Calculations on orthorhombic Ta₂Ir₅Si (#25) with r²SCAN yield a volume of 15.3 Å³/atom.